Ge<sub>4</sub>BiSb<sub>3</sub>Se<sub>10</sub> in Pm by TPSS (remark: doubtful: it includes the strain energy of another functional's geometry) → energy relative to the composition-weighted average of Ge<sub>2</sub>Sb<sub>2</sub>Se<sub>5</sub> and Ge<sub>2</sub>Bi<sub>2</sub>Se<sub>5</sub> in their Cm forms 1.561 meV/atom